{"formula": "Heusler MgNi2In", "sg": "Fm-3m, no. 225", "xc": "HSE06", "minimum optical phonon frequency ω_min at the Γ point (imaginary modes negative) [cm⁻¹]": 132.3}
{"formula": "monoclinic zirconium aluminum gallium nitride (Zr6AlGa2N3)", "sg": "C2/m, no. 12", "xc": "HSE06", "theoretical band gap Eg [eV]": 0.00}
{"formula": "tetragonal yttrium hafnium germanide (YHfGe)", "sg": "P4/nmm, no. 129", "xc": "r2SCAN+SOC", "density of states N(E) averaged over approximately EF ± 0.2 eV [states/eV per atom]": 0.659}
{"formula": "tetragonal intermetallic Zr2Au", "sg": "I4/mcm, no. 140", "xc": "HSE06", "theoretical band gap Eg [eV]": 0.00}
{"formula": "orthorhombic strontium iridium copper nitride (Sr2IrCuN2)", "sg": "Pmmm, no. 47", "xc": "optB88-vdW", "atomic volume [Å³ per atom]": 18.3}
{"formula": "trigonal RbScSbH", "sg": "P3m1, no. 156", "xc": "SevenNet-0+D3(BJ) (machine-learned potential)", "G_VRH [GPa]": 7.26, "VRH Young's modulus [GPa]": 19.62, "elastic constant C11 [GPa]": 43.91, "elastic constant C12 [GPa]": 29.00, "elastic constant C13 [GPa]": 15.32, "elastic constant C33 [GPa]": 19.52}
{"formula": "hexagonal intermetallic PdCu", "sg": "P-6m2, no. 187", "xc": "r2SCAN", "unit-cell parameter a [Å]": 2.698, "cell parameter along the c axis [Å]": 4.250, "mass density [g/cm³]": 10.53, "average nearest-neighbor distance ⟨dNN⟩ [Å]": 2.635}
{"formula": "rhombohedral ZnSnP2 (zinc tin phosphide)", "sg": "R3m, no. 160", "case": "constrained to the ZnSnAs2 lattice", "xc": "r2SCAN", "average nearest-neighbor distance ⟨dNN⟩ [Å]": 2.514, "mean P-site bond distance (CN = 4) [Å]": 2.556}
{"formula": "cubic intermetallic Pt7Ga", "sg": "Fm-3m, no. 225", "case": "constrained to the Rh7Ga lattice", "xc": "HSEsol", "remark": "doubtful", "density of states N(E) averaged over approximately EF ± 0.2 eV [states/eV per atom]": 0.821}
{"formula": "tetragonal Ba4SbTe2Br", "sg": "I4/mmm, no. 139", "xc": "r2SCAN+D3(BJ)", "directionally averaged hole effective mass (harmonic mean) [m₀]": 0.407}
{"formula": "orthorhombic intermetallic Mn3Ga2Al", "sg": "Cmmm, no. 65", "case": "under +1.5% shear between [010] and [001]", "xc": "PBEsol", "density of states N(E) averaged over approximately EF ± 0.2 eV [states/eV per atom]": 0.497, "spin polarisation of the electronic states near the Fermi level [%]": -33.42, "max. atomic spin moment ms [μ_B]": 2.432, "strain energy [meV atom⁻¹]": 1.044, "τ [GPa]": 1.743}
{"formula": "AgPO3", "sg": "C2/m", "xc": "HSE06", "average electron effective mass [m₀]": 0.46}